First-principles data

Compound  Symmetry  System  Method  Ionization potential [eV]
Ra3In2(PO4)4  P21/c  (010) facet  r²SCAN  6.09
K2UOS3  Immm  (001) facet  r²SCAN  4.72
ZnInAsSe  R3m  (11-20) facet  r²SCAN+rVV10  5.41
Mg5ZnN4  Pmmn  (021) facet  r²SCAN  2.55